DFT results

## CrMnB4 (space group Pmmm, No. 47)
PET-OMat-S (machine-learned potential) results
remark: not the ground state
mean atomic volume: 7.6 A^3/atom

## diamond-cubic Ge (space group Fd-3m)
CHGNet 0.3.0 (machine-learned potential) results
empirical Vickers hardness estimate: 0.651 GPa
longitudinal sound speed in the polycrystalline material: 3.429 km/s
aggregate shear-wave velocity VS: 0.924 km/s
Debye temperature from elastic wave velocities: 109.0 K
lab value: microindentation hardness 7.644 GPa, longitudinal speed of sound 5400 m/s, transverse speed of sound 3.26 km/s, Debye temperature 373 K (calorimetric)

## CoRu (space group R-3m, No. 166)
PBEsol results
remark: not the ground state
DOS within ~0.2 eV of EF: 1.395 states/eV per atom
average Fermi velocity: 4.036 10⁵ m/s

## Ti5SnN6 (space group C2/m, No. 12), (001) biaxial strain, ε∥ = +4.5%, ε⊥ = 0
GFN1-xTB (tight binding) results
E_strain: 60.59 meV atom⁻¹
average in-plane stress (tensile positive): 20.67 GPa

## MnFe2CoNi8 (space group Pmm2, No. 25)
WC results
DOS within ~0.4 eV of EF: 0.831 states/eV per atom
spin polarization near the Fermi level: -39.37 %
max. atomic spin moment ms: 3.190 μB

## PtCoSTe (space group R3m, No. 160)
rev-vdW-DF2 results
mean atomic volume: 20.2 A^3/atom

## RbPbI2Br (space group P4/mmm, No. 123)
PBE results
electron band mass: 0.18 mₑ

## In2CdMnCl6 (space group R3, No. 146)
MACE-MPA-0 (machine-learned potential) results
remark: doubtful: it relaxed to a cell whose proportions differ from the given one's by over 8%
lowest Γ-point phonon frequency excluding acoustic modes (imaginary reported as negative): 35.81 1/cm